Simulation summary

cubic gallium antimonide (F-43m, #216), Ga recoil, PKA bonded to 4 Sb, 144-atom supercell, 0 K, recoil along [0.34 0.92 -1], 49° from the direction to a bonded neighbor, impact parameter 1.1 Å relative to the Ga atom 4.2 Å ahead; r2SCAN molecular dynamics (remark: not checked against measurements); threshold displacement energy (for any lasting damage): 6.61 eV; threshold displacement energy (for a Frenkel pair, not necessarily of the struck atom): 6.61 eV
AlF3, recoiling F atom, α-AlF3 structure, bonded to 2 Al, 176-atom cell at 0 K, kicked about 3° off [10-10], 49° from pointing at a bonded neighbour, on a line that passes 0.3 Å from the F atom 5.0 Å ahead; r2SCAN molecular dynamics (remark: not checked against measurements); threshold displacement energy (for any lasting damage): 28.4 eV; threshold displacement energy (for a Frenkel pair, not necessarily of the struck atom): 28.4 eV
tungsten diselenide, Se recoil, 2H, 3-fold W-coordinated, 150 atoms at 0 K, r2SCAN+rVV10 cell, knock-on direction ~3° off [0001], 47° off a bond direction, 0.2 Å miss distance to the Se atom 3.3 Å downstream; r2SCAN molecular dynamics (remark: not checked against measurements); threshold displacement energy (for any lasting damage): 41.0 eV; threshold displacement energy (for a Frenkel pair, not necessarily of the struck atom): 41.0 eV